Computed values

In2PSb in P3m1, trigonal; LDA (remark: doubtful: it includes the strain energy of another functional's geometry); formation energy -0.06 eV per atom
RuCo4Si10 in C2/m, monoclinic; PBE; formation energy -0.42 eV per atom
SiGe in P3m1, trigonal; PBE; formation energy 0.03 eV per atom
NaLaHf2O6 in Amm2; PBEsol; formation energy -3.26 eV per atom
chalcopyrite copper gallium sulfide, starting from the monoclinic Cc structure; r2SCAN; formation energy -0.73 eV per atom
K3NiFeO4 in Cmcm; PBE+U; formation energy -1.48 eV per atom
TaMoN2 in P4/mmm; SCAN (remark: doubtful: it includes the strain energy of another functional's geometry); formation energy -0.52 eV per atom
TaNbN2 in P-6, hexagonal; PBE; formation energy -1.17 eV per atom
BAlAsSb in Pmm2, orthorhombic; PET-OMat-S (machine-learned potential); formation energy 0.16 eV per atom
Sr2HfTiO6 in Amm2, orthorhombic, initial space group Cm; r2SCAN; formation energy -3.52 eV per atom
InGaAl2O6 in Cm, monoclinic; SevenNet-0+D3(BJ) (machine-learned potential); formation energy -2.34 eV per atom
GaAl2PAs2 in I-4m2; LDA; formation energy -0.46 eV per atom